Computed values

formula, case, method, remark, shortest pseudocubic lattice parameter [Å], intermediate axis length of the pseudocubic unit cell [Å], longest pseudocubic lattice parameter [Å]
"La/V-codoped HfO2 in the antipolar Pbca phase, 3.12 cation% La and 3.12 cation% V", "zero pressure, one Hf30LaVO64 SQS", DFT-LDA, not checked against measurements, 4.959, 5.011, 5.180
"(Ga, V)-codoped t-HfO2 (P42/nmc) with dopants on 9.38% and 9.38% of cation sites, respectively", "zero pressure, one Hf26Ga3V3O64 SQS", hybrid DFT (HSE06), "not checked against measurements; the tetragonal cell is distorted, and is tetragonal only on average", 5.017, 5.053, 5.291
"charge-compensated La-doped HfO2, space group Pbcn (No. 60), 6.25% cation-site doping, 1.56% of O sites vacant", "in-plane lattice fixed to the polar phase's (111) plane at +1% biaxial strain, most stable orientation of this phase, one Hf30La2O63 special quasirandom structure", DFT (r2SCAN), not checked against measurements, 5.035, 5.233, 5.515
"N,Cl-codoped tetragonal ZrO2 (P42/nmc) with anion-site fractions of 3.12% N and 3.12% Cl", "Zr32O60N2Cl2 supercell, zero stress", DFT (r2SCAN), "not checked against measurements; the tetragonal cell is distorted, and is tetragonal only on average", 5.142, 5.151, 5.306